First-principles data

W2Mo5N7 in P-6m2, No. 187 by LAK => density of electronic states g(E) within roughly 0.4 eV on either side of the Fermi level 0.553 states/eV per atom
Al4B2N3As3 in P3m1, No. 156 by rev-vdW-DF2 => density of electronic states g(E) within roughly 0.4 eV on either side of the Fermi level 0.184 states/eV per atom